DFT results

Sc5Ni2Ir (space group I4/mcm) by r²SCAN -> ε′(633 nm) 1.0, imaginary relative permittivity (2nk) at 633 nm 17
BiSn4Se5 (space group I4) by r2SCAN+rVV10 -> ε′(633 nm) 10, imaginary relative permittivity (2nk) at 633 nm 38
HfRhSi (space group Pnma) by r²SCAN -> ε′(633 nm) 6.1, imaginary relative permittivity (2nk) at 633 nm 23
La2Cu5Si3 (space group Ibam) by r²SCAN -> ε′(633 nm) -2.5, imaginary relative permittivity (2nk) at 633 nm 10